DFT results

| crystal | symmetry | system | experimental value | method | remark | electron affinity χ [eV] |
|---|---|---|---|---|---|---|
| Ga2SeS | R3m | 2D slab, 2-layer slab | - | revPBE+D3(BJ)+SOC | doubtful | 3.56 |
| CdI2-type MgCl2 | - | 2D slab, 1L nanosheet | - | PBE0@PBE | - | 1.41 |
| (0001)-oriented α-quartz SiO2 surface | - | thickness t = 5.5 Å | SiO2 (phase not stated): electron affinity = 0.9 eV | HSE06@PBE | - | 4.37 |
| Sn3SSe5 | - | 2D slab | - | PBE | doubtful | 5.06 |
| (001)-oriented CaI2 surface | Pnnm | thickness t = 6.8 Å | - | LDA | - | 2.67 |
| MoO3-II | P21/m | sheet, 2 layers | MoO3 (Pnma): electron affinity = 6.4 eV | rev-vdW-DF2 | - | 6.99 |
| (100)-oriented BAl2As2Sb surface | Imm2 | thickness t = 3.9 Å | - | TPSS | - | 3.74 |
| (0001)-oriented phenacite-type Ge3N4 surface | - | thickness t = 6.2 Å | - | PBE | - | 4.83 |